the gas-phase reaction Rh(acac)3 → Rh(acac)2(CH3) + CH3C(O)CHCO (acac: acetylacetonate) was studied in PBE0-D3(BJ) (remark: not checked against measurements), where its molar enthalpy of reaction at 298 K equals 202.4 kJ mol⁻¹ and its reaction entropy ΔS at T = 298 K and p = 1 bar equals 231 J/(mol K).

Within PBEsol on r2SCAN+rVV10 geometries, polar orthorhombic Pca2₁ HfO2 with La on an Hf site paired with a vacant O site at the 180° domain wall on (100) (with the tetragonal pattern reversed and the polar layers in register, charge +1, defect at (0, 0, 0) and (0.25, -0.25, 0.25) of the non-polar parent's cell, 3-fold O site, one defect per 51 Å² of wall, wall moving with oxygen crossing the cation plane) (remark: not checked against measurements) is found to have a barrier to domain-wall motion in the defect-free reference, same wall area of 0.103 eV.

Within r2SCAN ΔSCF on r2SCAN+rVV10 geometries, a surface Hf atom (bonded to 6 O, and to Cl of the adsorbate; 1.8 Å below the adsorbate-free surface's top heavy atom; one of 2 alike) beside intact adsorbed Si(nPr)Cl3 on hydroxylated monoclinic HfO2(-111), with 2.3 terminal OH and 2.3 bridging OH per nm² (coverage 0.76 per nm²) (remark: its lab check passed, but had no case like this; at best metastable, as a reacted form is lower; less sure for a transition metal in a compound) is found to have a Hf 4f7/2 chemical shift referenced to the substrate's own Hf 4f7/2 line of 0.06 eV, an initial-state contribution to the Hf 4f7/2 core-level shift relative to the substrate peak of 0.05 eV and a final-state (screening) contribution to the Hf 4f7/2 binding energy shift from the substrate line of 0.01 eV.

wurtzite-structure AlN containing 16.7 at.% calcium and 16.7 at.% hafnium relative to total cations ((0001) thin film under -1% biaxial strain, one quasirandom Al32Ca8Hf8N48 supercell) was studied in DFT (r2SCAN) (remark: not checked against measurements), where its c-axis longitudinal speed of sound under open-circuit conditions equals 7.45 km s⁻¹.

Within RPBE//rev-vdW-DF2, SiClF* → SiCl* + F* on Ru/Si-terminated RuSi(110) with the CsCl structure is found to have an activation barrier relative to the adsorbed reactant of 0.76 eV.

Within r2SCAN with HSE06 band edges, Na(La) in hexagonal La2O3 (growth conditions chosen to minimise the dopant's formation energy, chemical potentials of -1.8 eV (Na) and -7.53 eV (La) referenced to the elements) (remark: not checked against measurements) is found to have an E_form at the VBM (q = 0) of 2.29 eV, an E_form at the VBM (q = -2) of 4.80 eV and a formation energy for EF in the middle of the band gap of -0.49 eV.

Within a collision-limit estimate on CCSD(T)//PBE0-D3(BJ), the gas-phase reaction Sb(tBu)3 → Sb(tBu)2 + tBu (remark: not checked against measurements) is found to have an upper bound on log10(k∞/s⁻¹) at 200 °C of -1.2, an upper bound on log10(k∞/s⁻¹) at 300 °C of 2.6 and an upper bound on log10(k∞/s⁻¹) at 400 °C of 5.3.

the reaction CH3C(CH)O* + O* → CH3C(C)O* + OH* on the Mo(321) surface was studied in harmonic transition-state theory on optB88-vdW//rev-vdW-DF2 (remark: the same calculation in rev-vdW-DF2 missed its lab check on barriers), where its log10 k_fwd (s⁻¹ per site, unit coverages) at 200 °C equals -0.1, its log10 k_fwd (s⁻¹ per site, unit coverages) at 300 °C equals 2.1, its log10 k_fwd (s⁻¹ per site, unit coverages) at 400 °C equals 3.7 and its log10(k_rev/s⁻¹) at 300 °C, per site at unit coverages equals 2.9.

Within DFT (PBEsol), wurtzite ZnO with Li on 4.17% of the cation sites and B on 4.17% of the cation sites (stress-free, one quasi-random Zn44Li2B2O48 cell) (remark: not checked against measurements) is found to have an ε⊥^S (static, E ⊥ c) of 10.11 and a static dielectric constant along c at fixed strain of 10.70.

V single atom on divacancy-defective freestanding h-BN monolayer was studied in HSE06+rVV10 on r2SCAN+rVV10 geometries (remark: the same calculation in r2SCAN+rVV10 missed its lab check), where its depth of the deepest binding site below the free-atom energy (positive if bound) equals 8.17 eV, its ETS (through-sheet penetration, free atom = 0) equals -7.52 eV, its most favorable site energy, adatom on the perfect sheet as reference equals -7.62 eV and its transition-state energy for passing through the sheet, relative to an adatom on the pristine sheet equals -6.97 eV.

Within BEEF-vdW on rescaled rev-vdW-DF2 geometries, Cl in place of one Ti atom 4.2 Å below the TiN(100) surface (remark: the same calculation in rev-vdW-DF2 missed its lab check on pure metals; run without spin, though it may be magnetic) is found to have a Cl_Ti defect formation energy with chemical potentials fixed by gas-phase HCl minus ½ H2 for Cl and the elemental solid for Ti of 8.62 eV.

a vdW trilayer of WS2 (AbA, bottom), MoS2 (CaC, middle) and WS2 (AbA, top) (stacking notation starts at the bottom, capitals mark anions, common in-plane lattice imposed on the layers) was studied in HSE06 on r2SCAN+rVV10 geometries (remark: not checked against measurements), where its VB edge position at Γ relative to E_vac on the upper side equals -5.746 eV, its fraction of the VBM state localized on layer 1 from the bottom equals 27 %, its fraction of the VBM state localized on layer 2 from the bottom equals 46 %, its fraction of the VBM state localized on layer 3 from the bottom equals 27 %, its E_CBM at K w.r.t. the vacuum above the top surface equals -4.258 eV and its layer 1 character of the conduction-band minimum (bottom layer = 1) equals 0.00 %.

The reaction OH(surface) + 1/2 Cl2(g) → Cl(surface) + 1/2 O2(g) + 1/2 H2(g) on hydroxylated monoclinic ZrO2(-111), with 4.5 bridging OH per nm², after replacing 4.5 OH per nm² by Cl (1.33 nm² cell) was studied in RPBE//r2SCAN+rVV10 (remark: not checked against measurements), where its integral reaction energy at this coverage, averaged from zero coverage equals 1.20 eV.

Within rev-vdW-DF2, solid Ga(dmap)2Cl (molecular crystal, space group P-1, 2 formula units per primitive cell) (remark: this method missed its lab check on differences between like compounds) is found to have a zero-point energy change on sublimation of -3.2 kJ mol⁻¹.

the fragmentation pathway [RhOCl]⁺ → RhO + [Cl]⁺ (gas phase) was studied in ωB97M-V//ωB97X-D3(BJ) (remark: not checked against measurements; a ground state's spin is unsure), where its fragmentation energy at 0 K equals 6.17 eV.

Within B2GP-PLYP-D3(BJ)//ωB97X-D3(BJ), gaseous GeCl(NH2) (name: amidochlorogermanium) (remark: not checked against measurements) is found to have a vertical IP of 9.92 eV, an adiabatic ionization energy of 9.47 eV, a vertical first electron affinity of 0.03 eV, an adiabatic electron affinity (EA_a) of 0.49 eV and an anion VDE of 1.29 eV.